DFT results

At the PBEsol + Landauer transport level, Co solute at the Σ19(331)[1-10] STGB in fcc Cu (replacing Cu, 3.59 solute atoms per nm²) (remark: the same calculation in r2SCAN missed its lab check on pure metals' clean boundaries; the solute hardly binds there; the solute's site lies off the boundary plane; what a magnetic solute adds depends strongly on the functional; may not be converged) shows a specific resistance for spin-up electrons of 0.521 fΩ m² and a specific resistance for spin-down electrons of 1.22 fΩ m².